Simulation summary

r²SCAN gives Y3ScCu4Si4 (space group C2/m) a D(E) averaged from about 0.4 eV below to about 0.4 eV above E_F of 0.396 states/eV per atom and a highest zone-center phonon frequency of the computed cell of 354.2 cm-1.
PBEsol predicts that Sc6CoNi3Zn2 (space group I4mm) (biaxial ε_∥ = +0.8%, (001) plane) has a D(E) averaged from about 0.4 eV below to about 0.4 eV above E_F of 0.697 states/eV per atom, a strain energy per atom of 1.168 meV atom⁻¹ and an avg. in-plane stress (+ = tension) of 1.517 GPa.